first intermediate in the aqueous cleavage of the Si-Si bond of SiH(OSiH3)(SiH3)-SiH3 (a cluster model of silicon's native oxide) by NH2O⁻, 3 further explicit waters, etchant at 1 mol/L, associative path; at this point: adduct
functional: B3LYP-D4/C-PCM
Si–Si_LG distance (LG: leaving group): 2.354 Å

bare Co(0001), surface Co atom (bonded to 9 Co, and to N and 2 Si of the adsorbate; level with the adsorbate-free surface's top heavy atom) beside intact adsorbed trisilylamine, coverage 1.19 per nm²
functional: PBEsol ΔSCF on r2SCAN+rVV10 geometries
remark: its lab check passed, but had no case like this; its calibration, in a metal, may not carry over; at best metastable, as a reacted form is lower; about the mean of a spin-split line
Co 2p3/2 core-level binding energy relative to E_F (calibrated against one experimental peak): 778.26 eV

zinc-blende ZnS (F-43m), P on S's site, net spin 0 μB at charge +1 and 1 μB at charge 0
functional: HISS + one-dimensional multiphonon theory with HSE06 coupling
remark: a lower electronic state was found; one vibration describes it poorly; such values missed their lab check badly, and real capture can be far faster
hole capture cross section by direct multiphonon emission at 300 K for the defect in charge state 0: 1.9e-16 cm²

COOH adsorbate on Rh(211) precovered with acetylacetonate (acac) at an areal density of 1.7 nm⁻², 1.78 nm² cell, acac: acetylacetonate
functional: RPBE//rev-vdW-DF2
remark: the same calculation in rev-vdW-DF2 missed its lab check on clean surfaces
E_f [H2O(g)/CH4(g)/H2(g) reference]: 1.50 eV